First-principles data

[DFT (r2SCAN)] defect complex of an oxygen vacancy and an added hydrogen atom near the a-Hf₀.₅Zr₀.₅O₂/a-SiO₂ heterointerface, 0.3 Å into the amorphous Hf0.5Zr0.5O2 from interface 1 (remark: one site in one model; shallow levels aren't counted; the passivant doesn't stay bonded at the defect; includes a wider rearrangement of the stack; its depth differs with its charge): stable charge state q at E_F = E_V (amorphous Hf₀.₅Zr₀.₅O₂) = 3 e, q(E_F = E_CBM), a-Hf₀.₅Zr₀.₅O₂ = -1 e